Formula	Space group	Functional	Frequency of the lowest Γ-point optical mode (negative values denote imaginary frequencies) [cm^-1]
AuAlSeTe	I212121, #24	PET-MAD-S 1.6 (machine-learned potential)	-29.78